DFT results

r2SCAN predicts that a Ru dopant on a Nb site in tetragonal perovskite KNbO3 (sublattice concentration 1/8) has a lattice constant a of 3.967 Å, a lattice constant c of 4.067 Å, a mean distance from the doped site to its 6 nearest neighbours of 1.972 Å and a change in volume per atom of -1.373 %.